{"compound": "C vacancy near the interface of SiO2 on 4H-SiC(11-20)", "system": "4-fold Si-coordinated site in 4H-SiC, 6.8 Å away from interface 2", "method": "HSE06 hybrid DFT", "remark": "one site in one model; this method missed its lab check", "thermodynamic transition level ε(+2/+1) relative to the 4H-SiC valence band maximum [eV]": 1.57, "ε(+2/+1) relative to the conduction band minimum of 4H-SiC, measured downward [eV]": 1.57, "+2/+1 trap level above the valence band edge of amorphous SiO2 [eV]": 3.70, "depth of the (+2/+1) defect level below the conduction band edge of amorphous SiO2 [eV]": 3.77, "thermodynamic transition level ε(+1/0) relative to the 4H-SiC valence band maximum [eV]": 1.62, "ε(+1/0) relative to the conduction band minimum of 4H-SiC, measured downward [eV]": 1.52}